Simulation summary

a 3-atom Re cluster on bare NiAl(110), lowest flat-lying form by r2SCAN+rVV10 => minimum intra-cluster Re-Re bond length 2.34 Å, distance to the nearest surface Ni atom 2.38 Å, overall charge state of the cluster from Bader charge analysis -1.37 e, cluster net spin magnetic moment from Hirshfeld analysis 2.7 μ_B, E_adh (vs. isolated cluster at its as-adsorbed geometry, positive if bound) 9.54 eV
anatase TiO₂ (I41/amd) doped with F on 0.781% of the O sites (4.6×10²⁰ cm⁻³), regularly spaced neutral dopants, constrained to the pristine r2SCAN cell, no SO coupling by r²SCAN (remark: not checked against measurements) => calculated bandgap of the undoped material 2.548 eV